Calculated properties

## tetragonal Pb2MgS2Se [I4/mmm]
LDA results
remark: doubtful: it includes the strain energy of another functional's geometry
E_form: -0.81 eV/atom

## RhCuAl2 [P4/mmm]
LDA results
E_form: -0.66 eV/atom

## rhombohedral MoTiC [R3m]
RPBE results
E_form: -0.44 eV/atom

## tetragonal BeSTe4 [I-4]
MACE-MPA-0 (machine-learned potential) results
E_form: 0.11 eV/atom

## SrAl2Ge2 [P-3m1]
r²SCAN results
E_form: -0.49 eV/atom

## ScGa2YN4 [Cmmm]
LDA results
remark: doubtful: it includes the strain energy of another functional's geometry
E_form: -1.13 eV/atom

## NaPb3 [Pm-3m]
PET-OMAD-S (machine-learned potential) results
E_form: -0.13 eV/atom

## rhombohedral TaSiGe2 [R-3m]
GGA-PBEsol results
E_form: 0.20 eV/atom

## rhombohedral Mo3W5 [R32]
r²SCAN results
E_form: 0.10 eV/atom

## monoclinic NbAsP [Cm]
GGA-PBEsol results
E_form: -0.68 eV/atom

## rhombohedral InScN2 [R-3m]
SCAN results
E_form: -1.04 eV/atom

## half-Heusler SnAuSc
PET-MAD-S 1.6 (machine-learned potential) results
E_form: -0.84 eV/atom

## In3Sn [I4/mmm]
r²SCAN results
E_form: 0.06 eV/atom

## YAgSb2 [P4/nmm]
GGA-PBEsol results
E_form: -0.68 eV/atom

## trigonal ZnHg2Te3 [P3m1]
r2SCAN+D3(BJ) results
remark: doubtful: it includes the strain energy of another functional's geometry
E_form: -0.29 eV/atom

## GaScIn2N4 [I-4m2]
MACE-MPA-0 (machine-learned potential) results
E_form: -0.31 eV/atom